Compound & Case & Functional & Remark & Result \\
\hline
a free-standing (110) film of 6 cation layers cut from tetragonal (P42/nmc) HfO2 & indexed on a 3.6 × 3.6 × 5.2 Å cell, with 3 H2O taken up on each face per 26 Å² cell & one-shot HSE06 on r²SCAN+rVV10 orbitals and geometries & not checked against measurements & energy relative to the bulk monoclinic (P21/c) phase and free H2O at 0 K 48.2 meV per cation; energy of the crystal that it was cut from relative to the bulk monoclinic (P21/c) phase 155.5 meV per cation \\
an isolated pair of neutral Mn and Te atoms & lowest electronic state found, head-on collision, by centre-of-mass energy & scalar-relativistic PBE0 & not checked against measurements & distance of closest approach (at 1000 eV) 0.616 Å; distance of closest approach (at 3000 eV) 0.440 Å \\
Si(100)-(2×1) slab fully F-capped at the dimers, one F per dimer atom & etch step F2(g) → F (on a further Ge and a further Si) + F (on a further Si), with the surface's Ge-Si parted (the first reaction of F2 near the Si-Ge back bond of (*Ge)SiF3; once the site has reacted with 2 F2; Ge in place of three of the site's Si neighbours), simulation cell with a 1.18 nm² cross-section parallel to the surface & r²SCAN+rVV10 & not checked against measurements & adsorption energy before reaction (negative if bound) -0.17 eV; reaction energy (from the separated reactants to the product) -6.00 eV \\
cubic In₂O₃ & (V_In + Sn_In) complex, at the global minimum of its migration energy profile & hybrid DFT (HSE06) & a rival form or path lies close; not checked against measurements & relaxation volume (charge -2, Fermi level at the valence band top) 4.0 Å³; relaxation volume (charge -2, Fermi level at the conduction band bottom) -7.9 Å³ \\
CHCHC(ads) → CHC(ads) + CH(ads) on Ir(211) & - & optB88-vdW//rev-vdW-DF2 & the same calculation in rev-vdW-DF2 missed its lab check & activation barrier from the adsorbed reactant 1.43 eV \\
amorphous In-Ga-Zn oxide (In:Ga:Zn = 4:2:3) & O atom (bonded to 3 In and 1 Ga; 3.03 Å from the defect) at an O vacancy (charge 0; the missing O was bonded to 3 In and 1 Zn; nearest metals In at 1.9 Å, In at 2.2 Å, Zn at 2.3 Å, In at 2.3 Å and Zn at 3.2 Å) & DFT (r2SCAN) & not checked against measurements; a learned potential made the glass; it may ionize in a larger cell; with the core hole its sign may differ & initial-state O 1s binding-energy shift (relative to its element's mean in the defect-free film) 0.04 eV; initial-state O 1s binding-energy shift (relative to the same atom without the defect) -0.08 eV \\
saddle point for the gas-phase MoOCl₄ + BCl₃ → Mo(BCl₂O)Cl₅ addition & singlet PES, step 1/2 & ωB97X-D3(BJ) & - & B-Cl distance (bond that the reaction breaks) 1.82 Å; B-Cl Mayer bond order (bond that the reaction breaks) 1.02; Mo-Cl distance (bond that the reaction forms) 2.85 Å; Mo-Cl Mayer bond order (bond that the reaction forms) 0.37; B-O distance (bond that the reaction forms) 1.93 Å; B-O Mayer bond order (bond that the reaction forms) 0.36 \\
a-Al₂O₃ with 7.2 surface OH sites per nm² & band of the O-H stretch of OH bonded to two Al (the 2nd highest in wavenumber of 3 such; one mode per cell), cell covering 1.1 square nanometres & DFT-PBEsol & such values missed their lab check in r2SCAN+rVV10; one small patch, and a learned potential made the glass & harmonic wavenumber 3575 cm-1 \\